DFT results

DFT (PBEsol) gives MAX-phase GaTa2C a density of states within about 0.2 eV of the Fermi level of 0.380 states/eV per atom.
DFT (PBEsol) predicts that orthorhombic FePtIrTi (Pmmm) (remark: without LO-TO splitting) has a highest zone-center phonon of 248 cm⁻¹.